Simulation summary

When beta-B₂O₃ is calculated with r2SCAN, the elastic stiffness constant C44 is 186 GPa, the elastic stiffness constant C55 is 137 GPa and the elastic stiffness constant C66 is 147 GPa.